* Ti2Mo3Si4 [P21/c], silicon-site indium (In(Si)) (next to 4 Mo, 1 Si and 4 Ti), substituted fraction x = 1/16: r²SCAN substitution energy E_sub 2.07 eV
* Zr2ZnN [Cmcm]: MACE-MPA-0 (machine-learned potential) VRH shear modulus G 75.14 GPa, E_VRH 190.8 GPa, highest Gamma-point phonon wavenumber of the calculated cell 437.8 cm-1, Poisson's ratio (Voigt–Reuss–Hill average) 0.270, longitudinal sound speed in the polycrystalline material 5.868 km/s, transverse acoustic velocity v_T in polycrystalline form 3.296 km/s
* Hf2SSe3 [P2/m], Br substituting for S, 1 in 4: rVV10 substitution energy E_sub 0.29 eV
* BaCu2SnSe4 [Ama2], Ga substituting for Sn, 1 in 4: r2SCAN+D3(BJ)-ATM (remark: doubtful: it includes the strain energy of another functional's geometry) substitution energy E_sub -0.42 eV
* Fe2Ge (10-10) surface [P-62m], 22.8 Å slab: r²SCAN N(E) within ~0.2 eV of E_F 0.498 states/eV per atom, spin polarisation near the Fermi level -44.07 %, largest single-site spin moment (m_max) 2.902 μ_B
* BaB2GeO6 [R-3], oxygen-site sulfur (S(O)), substituted fraction x = 1/24: HSE06 unit cell dimension a 4.902 Å, c-axis lattice parameter 17.62 Å, average distance from the dopant atom to the nearest neighboring atom 1.820 Å, relative variation of the volume per atom 3.347 %
* ordered In0.125Ga0.875P0.75Sb0.25 [Pm], antimony-site tellurium (Te(Sb)) (next to 3 Ga and 1 In), substituted fraction x = 1/4: r2SCAN+rVV10 (remark: doubtful) substitution energy E_sub 0.38 eV
* In3Au [Fm-3m]: OFR2 N(E) within ~0.4 eV of E_F 0.420 states/eV per atom